compound  system  functional  remark  result
the reaction AlI* → Al* + I* on Cu(111)  -  RPBE//rev-vdW-DF2  this method puts whole depositions too far uphill  reaction energy with each species adsorbed separately 0.70 eV
aqueous conversion of [Ga(CH3S)(H2O)5]²⁺ (octahedral, singlet, ligand bound by 1 thiol S) to [Ga(CH3S)(H2O)4]²⁺ (trigonal bipyramidal, singlet, ligand bound by 1 thiol S)  balanced by liquid water; ligand, in any protonation state: methanethiolate  r2SCAN-D4/SMD//B3LYP-D4 with no outer waters  not checked against measurements  standard free energy change ΔG° at 25 °C 19.5 kJ/mol